Computed values

Crystal & Symmetry & System & Theory & Remark & Result \\
\hline
CdBr2 & P63mc & sheet, 4 layers & mTASK & - & ionisation energy 7.9 eV \\
tetragonal CmSe$_{2}$ & P4/nmm & substitutional arsenic impurity at the selenium site (As$_\text{Se}$) (8-fold site), 1 out of 16 & r²SCAN & doubtful & spin polarization near the Fermi level 5.94 %; net magnetic moment of the simulation cell (spin only) 55.65 μ_B \\
Ni2AlO4 & I41/amd & - & r2SCAN+rVV10 & - & density of states within about 0.4 eV of the Fermi energy 0.426 states/eV per atom; spin polarization near the Fermi level 91.46 %; highest spin moment of any atom 1.370 μ_B \\
tetragonal Ni$_{2}$ZrGe$_{2}$ & P4/nmm & substitutional gallium impurity at the germanium site (Ga$_\text{Ge}$) (5-fold site), 1 out of 16 & r²SCAN & - & substitutional energy 0.5 eV \\
monoclinic Ag$_{2}$CuIn$_{4}$ & C2/m & (001) surface plane, 5.4 Å slab & r2SCAN+rVV10+SOC & - & density of states within about 0.2 eV of the Fermi energy 0.518 states/eV per atom \\
monoclinic ordered ZrS0.5Se0.5Te & Pm, no. 6 & atomically thin sheet, 3 layers & rVV10 & - & calculated energy band gap 0.0 eV \\
tetragonal NbNiAl$_{2}$ & P4/mmm & (110) surface plane, 6.0 Å slab & BLYP & - & density of states within about 0.2 eV of the Fermi energy 0.678 states/eV per atom \\
Nb3Mo & Fm-3m & - & MS-B86bl & - & density of states within about 0.4 eV of the Fermi energy 1.107 states/eV per atom \\
tetragonal Ta$_{3}$Ru$_{2}$Al & P4/mmm & (110) surface plane, 4.2 Å slab & vdW-DF-C09 & - & WF 4.0 eV \\
monoclinic Ga$_{8}$PAs$_{6}$Sb & Pm & - & LDA & - & calculated gap between the highest occupied and lowest unoccupied levels 0.031 eV \\
orthorhombic SrPtIn & Pnma & - & r²SCAN & - & atomic volume 25 Å^3/atom \\
tetragonal Ca$_{3}$In$_{12}$Sn & P4/mmm & substitutional cadmium impurity at the indium site (Cd$_\text{In}$) (site 1 of 5), 1 out of 24 & r2SCAN+SOC & - & density of states within about 0.4 eV of the Fermi energy 0.446 states/eV per atom \\
Ca3Al2Ge4 & C2/m & (110) surface, 15.4 Å film & BLYP & - & WF 2.7 eV \\
orthorhombic Ti$_{2}$Ni$_{3}$ & Cmcm & - & r2SCAN+rVV10 & doubtful: it includes the strain energy of another functional's geometry & formation energy per atom -0.4 eV/atom \\
rhombohedral Li$_{2}$CaAg$_{2}$P$_{2}$ & R$\bar{3}$m & - & r²SCAN & - & atomic volume 17 Å^3/atom \\
hexagonal Ca$_{3}$Ag$_{3}$As$_{2}$Sb & P$\bar{6}$2m & - & PET-OMat-S (machine-learned potential) & - & lowest zone-center optical phonon frequency (negative if imaginary) 57.44 cm⁻¹ \\